DFT results

formula  symmetry  system  theory  remark  result
the aqueous half-reaction [MoO2F2(H2O)2] + H⁺ + e⁻ ⇌ [MoOF2(OH)(H2O)2]  -  -  PBE0-D3(BJ)/SMD//B3LYP-D4 with 12 explicit outer waters  the method's mean absolute error on like measurements is 0.19 V  E°_red (vs. SHE) 0.38 V
wurtzite aluminum nitride  #186  Mn atom occupying an Al lattice site, neutral, 4 unpaired electrons  PBEsol  sensitive to a small gap between the defect's levels  k_stretch(Mn–N) for the nearest N 9.9 eV/Å²; Mn–N stretching force constant for the 2nd to 4th nearest N atoms 5.9 eV/Å²